Simulation summary

SiO2(101) (α-cristobalite, 4.9 single silanols/nm²), reaction O-ZnCl* + H2O → O-Zn(OH)* + HCl (co-reactant's ligand exchange; following O-H* + ZnCl2 → O-ZnCl* + HCl; the grafted Zn is bonded to one O and one OH of the surface), simulation cell of area 1.63 nm² by r2SCAN+rVV10 => TS imaginary frequency (lower bound) 555 1/cm